Computed values

Q: What does RPA@r2SCAN give for hexagonal close-packed Ta?
A: The energy relative to the Pm-3n structure is 246.6 meV/atom.